When Zr3VTe8 (R-3m) is calculated with LDA (remark: doubtful: it includes the strain energy of another functional's geometry), the enthalpy of formation is -0.7 eV atom⁻¹.

When MnPt3 (P63/mmc) is calculated with TM (remark: doubtful: it includes the strain energy of another functional's geometry), the enthalpy of formation is -0.3 eV atom⁻¹.